cubic spinel ZnGa2O4, under uniaxial strain of +3% in the [111] direction, other dimensions fixed by MACE-MPA-0 (machine-learned potential) -> strain energy 8.838 meV atom⁻¹, uniaxial stress σ (positive in tension) 8.572 GPa